{"formula": "HgZnTe2", "sg": "I-42d", "xc": "r2SCAN+rVV10", "volume [Å³ per atom]": 31}
{"formula": "CaY2MgAl2Hf2O12", "sg": "I-42d", "xc": "r2SCAN+U, at the ground state's structure", "estimated depth of Ce³⁺'s 5d level below the conduction band [eV]": 0.84}
{"formula": "CuIn2Al2F15", "sg": "P-1", "xc": "HSE06", "calculated band gap with spin-orbit coupling [eV]": 3.69}
{"formula": "BaTe9Zr8", "sg": "P-6m2", "xc": "r2SCAN", "remark": "the magnetic order is undecided", "largest atomic moment [μB]": 0.10, "magnetisation [T]": 0.01, "size of the spin polarisation at Fermi level [%]": 48}
{"formula": "BiLa2Pd2", "sg": "P4/mbm", "xc": "r2SCAN", "net moment [μB per atom]": 0.0}
{"formula": "IrNiSb2", "sg": "Pnnm", "xc": "r2SCAN", "volume [Å³ per atom]": 18}
{"formula": "N6Ti7", "sg": "R-3", "case": "dilute limit of Cu doping", "xc": "r2SCAN", "heat of solution of Cu [eV]": 2.81, "heat of solution of Cu at saturation [eV]": 2.81, "change of volume by one atom of Cu [Å³]": 0.4, "excess of the heat at saturation over that from the element [eV]": 0.00}
{"formula": "CuLiNaRbTe2", "sg": "P4mm", "xc": "HSE06+D3", "volume [Å³ per atom]": 25}